Computed values

With r²SCAN, we obtain for O-terminated fcc Ir(111) (ordered 1×1 adlayer, θ = 1 ML) (primitive in-plane cell) (remark: the layer's order was imposed) a mean Ir-O bond length between added atoms and the substrate of 2.00 Å.